First-principles data

Formula & Symmetry & Case & Method & Remark & Result \\
\hline
rhombohedral CdSnO$_{3}$ & R3c & - & GAM & - & hole effective mass m$_{h}$* harmonically averaged over directions 2.406 m0 \\
rhombohedral Mg$_{3}$Sc$_{6}$O & R-3m & neutral Sc antisite on the Mg site, 40-site supercell & r2SCAN & - & mean radial displacement of the defect's first coordination shell (positive outward) -0.006 angstrom; maximum host-atom displacement Δr$_{max}$ 0.056 angstrom \\
rhombohedral Al$_{7}$P$_{2}$As$_{3}$Sb$_{2}$ & R3m & neutral missing As atom (site 3 of 3), 56-site supercell & PBEsol & doubtful & total spin moment m$_{s}$ of the cell 0.333 μ_B; largest local spin magnetic moment μ$_{spin}$ 0.029 μ_B \\
Zr2Cu2Si2AsP & P4mm & neutral As vacancy, 32-atom cell, from the pure elements & PET-OMAD-S (machine-learned potential) & - & energy of formation 2.21 eV \\
Ca7Sn2GeN2 & Cmmm & - & PBEsol & - & density of states N(E) averaged over approximately E$_{F}$ ± 0.4 eV 0.212 states/eV per atom \\
orthorhombic Sr$_{2}$MgBi$_{2}$ & Cmc2$_{1}$ & (110) face, film 9.4 angstroms in thickness & HSE06 & - & VBM depth below vacuum 3.33 eV \\
ZrTi$_{2}$Se$_{6}$ & - & neutral missing Ti atom in a sheet, 27-site supercell & vdW-DF2 & doubtful & VBM depth below vacuum 6.03 eV \\
monoclinic Ba$_{3}$SrS$_{2}$H$_{4}$ & Cm & - & SOGGA11-X & - & calculated E$_{gap}$ 4.60 eV \\
rhombohedral Te$_{2}$Se & R3m & - & rVV10 & - & calculated widest band gap in the vicinity of the Fermi level 0.332 eV; calculated energy of the lowest unoccupied state relative to the highest occupied state 0.332 eV \\
hexagonal NbW$_{3}$S$_{4}$Se$_{4}$ & P-6m2 & - & TM & - & density of states N(E) averaged over approximately E$_{F}$ ± 0.4 eV 0.235 states/eV per atom \\
monoclinic AuGaSe$_{2}$ & Cc & neutral missing Ga atom, 32-site supercell & PBEsol & - & mean radial displacement of the defect's first coordination shell (positive outward) -0.249 angstrom; maximum host-atom displacement Δr$_{max}$ 1.118 angstrom \\
cubic Nb$_{6}$TeS & Pm-3 & - & PET-OMAD-S (machine-learned potential) & doubtful: the cell and its end members may not have kept one structure & alloy formation enthalpy from the Pm-3n parent compounds Nb$_{3}$Te and Nb$_{3}$S 39.80 meV per atom \\
triclinic Sn$_{2}$Si$_{3}$GeSe$_{12}$ & P1 & - & M06-SX & - & calculated E$_{gap}$ 2.52 eV \\
AuInTe$_{2}$ & - & neutral missing Au atom in a sheet, 32-site supercell & r2SCAN & - & VBM depth below vacuum 5.41 eV \\
rhombohedral Mg$_{2}$InVO$_{6}$ & R3 & Hf-for-vanadium substitution, 1/4 substitution & r2SCAN & - & lattice parameter a 5.181 angstrom; lattice parameter c 14.01 angstrom; average distance from the dopant site to its 3 nearest neighbors 2.018 angstrom; atomic volume change ΔΩ/Ω$_{0}$ 2.381 % \\
rhombohedral Cr$_{2}$GaC & R-3m & - & PBEsol+DMFT & - & largest persistent d-electron local moment in the paramagnet 0.530 μ_B; maximum short-time (τ = 0) d-shell moment 1.988 μ_B \\
perovskite SrHfS3 & Pnma & (100) surface, 7.0 Å film & vdW-DF3-opt1 & - & VBM depth below vacuum 6.12 eV \\
pyrite-type GeN$_{2}$ & - & (001) face, film 9.4 angstroms in thickness & HISS & doubtful: it includes the strain energy of another functional's geometry & surface energy γ 2.02 J/m² \\
rhombohedral RbBrF$_{6}$ & R-3m & (11-20) face, film 11.7 angstroms in thickness & r2SCAN & - & VBM depth below vacuum 8.50 eV \\
orthorhombic HfWSi & Pnma & - & LDA & - & density of states N(E) averaged over approximately E$_{F}$ ± 0.4 eV 0.409 states/eV per atom \\
tetragonal MnAuZn$_{2}$ & I-4m2 & (100) face, film 4.0 angstroms in thickness & PBEsol & - & calculated E$_{gap}$ 0.00 eV \\
monoclinic Sc$_{5}$SnTe$_{5}$ & C2/m & (100) face, film 12.2 angstroms in thickness & HSE06 & - & electron work function 3.76 eV \\
rhombohedral TiCuAl$_{2}$ & R-3m & - & EAM (force field) & - & compression modulus 87 GPa \\
PdCu2 & I4/mmm & (001) surface, 8.9 Å film & LDA & - & density of states N(E) averaged over approximately E$_{F}$ ± 0.2 eV 0.338 states/eV per atom \\
tetragonal Hf$_{5}$Pd$_{3}$ & P4/mmm & (110) face, film 9.1 angstroms in thickness & MACE-MPA-0 (machine-learned potential) & - & surface energy γ 1.55 J/m² \\
hexagonal ZrNiSi & P6$_{3}$mc & (11-20) face, film 8.0 angstroms in thickness & PBEsol & - & density of states N(E) averaged over approximately E$_{F}$ ± 0.2 eV 0.599 states/eV per atom \\
YNbO4 & P2/c & (010) surface, 5.4 Å film & BEEF-vdW & - & electron affinity 3.27 eV \\
orthorhombic TaNbMoP$_{3}$ & Amm2 & (010) face, film 6.5 angstroms in thickness & r2SCAN+SOC & doubtful: the cells may differ in a second way, such as a distortion that only some of them made, so their differences needn't come from the stated change & density of states N(E) averaged over approximately E$_{F}$ ± 0.2 eV 0.559 states/eV per atom \\
rhombohedral Ta$_{2}$Nb$_{2}$C$_{3}$ & R-3m & (10-11) face, film 10.7 angstroms in thickness & r2SCAN+SOC & doubtful: the cells may differ in a second way, such as a distortion that only some of them made, so their differences needn't come from the stated change & electron work function 4.46 eV \\
tetragonal Sr$_{4}$Ag & I4/m & (001) face, film 6.0 angstroms in thickness & rev-vdW-DF2 & doubtful: it includes the strain energy of another functional's geometry & surface energy γ 0.52 J/m² \\
In7Te & Fm-3m & - & HSE06 & - & density of states N(E) averaged over approximately E$_{F}$ ± 0.4 eV 0.396 states/eV per atom \\
monoclinic La$_{3}$In$_{2}$Ga$_{2}$ & C2/m & - & r2SCAN & - & formation enthalpy -0.68 eV/atom \\